Simulation summary

When Na$_2$TlMnCl$_8$ in No. 2 is calculated with r2SCAN+U+rVV10, the J$_s$ is 0.16 T. When FeAmTeO$_6$ in No. 163 is calculated with r2SCAN+U, the J$_s$ is 0.099 T.